{"compound": "ruthenium (0001) surface with a quarter monolayer of oxygen adsorbed at hcp sites in a (2×2) pattern", "system": "reaction MoO2Cl2 → MoO2Cl* + Cl* (dissociative adsorption), cell cross-section 1.01 nm² parallel to the surface", "method": "r2SCAN+rVV10", "remark": "not checked against measurements", "reaction energy from separated reactants to product [eV]": -2.50, "energy of the product at the best site found, relative to the separated reactants [eV]": -2.71}
{"compound": "bare (101) face of anatase-phase TiO2", "system": "reaction HfCl3* → HfCl2* + Cl* (further dissociation; following HfCl4 → HfCl3* + Cl*; the grafted Hf is bonded to three O of the surface), cell cross-section 1.16 nm² parallel to the surface", "method": "rev-vdW-DF2//r2SCAN+rVV10", "remark": "not checked against measurements", "ΔrE [eV]": 0.09, "reaction energy to the product at the most stable site found [eV]": -0.13}
{"compound": "elementary step HCOO* + * → HCO* + O* on Ni(111)", "method": "rev-vdW-DF2", "remark": "not checked against measurements", "reaction energy relative to isolated adsorbed species, without coadsorbate interactions [eV]": 0.29}
{"compound": "breakdown of COOH already adsorbed on Co/Si-terminated CoSi(100) into CO* and OH*", "method": "RPBE//rev-vdW-DF2", "remark": "not checked against measurements", "reaction energy relative to isolated adsorbed species, without coadsorbate interactions [eV]": -1.27}
{"compound": "bare W(110)", "system": "reaction Mo(CO)6 → Mo(CO)5* + CO* at a full inhibitor layer of aniline (bound by aniline → C6H6N* + ½ H2; 2.0 per nm²), less one molecule per cell,, 1.48 nm² cell", "method": "r2SCAN+rVV10", "remark": "not checked against measurements; other bonds change too", "reaction energy to the adsorbed products, relative to the separated reactants [eV]": -6.35}
{"compound": "a-WO3 surface (4.1 OH nm⁻²) representing the native oxide of tungsten", "system": "reaction EtOH → OEt* + H* (by O-H scission; EtOH = ethanol), cell footprint 1.46 nm²", "method": "rev-vdW-DF2//r2SCAN+rVV10", "remark": "not checked against measurements; one patch of a glass that a learned potential made", "reaction energy to the adsorbed products, relative to the separated reactants [eV]": -0.58}
{"compound": "CHCHCHCCH* → CHCHCH* + CHC* over the Si-terminated (011) facet of IrSi (b < a < c)", "method": "r2SCAN+rVV10//rev-vdW-DF2", "remark": "not checked against measurements", "reaction energy relative to isolated adsorbed species, without coadsorbate interactions [eV]": 0.11}
{"compound": "TaBr(ads) + H(ads) → Ta(ads) + HBr(ads) on Si-terminated TaSi2(10-12)", "method": "r2SCAN+rVV10//rev-vdW-DF2", "remark": "this method puts whole depositions too far uphill", "reaction energy relative to isolated adsorbed species, without coadsorbate interactions [eV]": 3.02}
{"compound": "elementary step CH3CH2CHCH2* + * → CH3CHCHCH2* + H* on Ir(211)", "method": "rev-vdW-DF2", "remark": "not checked against measurements", "reaction energy relative to isolated adsorbed species, without coadsorbate interactions [eV]": -0.85}
{"compound": "a-Ta2O5 with an OH site density of 4.7 sites/nm²", "system": "reaction [C2H3O2]* + Ru(tmm)(CO)3 → [C2H3O2]Ru(tmm)(CO)2* + CO (Ru(tmm)(CO)3 = tricarbonyl(trimethylenemethane)ruthenium) at a full inhibitor layer of acetic acid (bound by AcOH + OH* → C2H3O2* + H2O; 3.9 per nm²), less one molecule per cell,, cell footprint 1.27 nm²", "method": "rev-vdW-DF2//r2SCAN+rVV10", "remark": "not checked against measurements; one patch of a glass that a learned potential made; the slab has a lower form", "reaction energy to the adsorbed products, relative to the separated reactants [eV]": 0.44, "ΔE, separated reactants → separated products [eV]": 0.66}
{"compound": "the reaction AlH(CH3)2Cl* + RhCl2* → Al(CH3)2Cl* + RhHCl2* on Al/Rh-terminated RhAl(110)", "method": "RPBE//rev-vdW-DF2", "remark": "this method puts whole depositions too far uphill; a bond is so stretched that an adsorbate may be little more than its pieces", "reaction energy relative to isolated adsorbed species, without coadsorbate interactions [eV]": 0.37}
{"compound": "reaction Al(CH3CH(CH2)CH3)2(Cp)* → Al(CH3CH(CH2)CH3)(Cp)* + CH3CH(CH2)CH3* on Al-terminated RuAl(100)", "method": "r2SCAN+rVV10//rev-vdW-DF2", "remark": "this method puts whole depositions too far uphill", "reaction energy relative to isolated adsorbed species, without coadsorbate interactions [eV]": 0.03}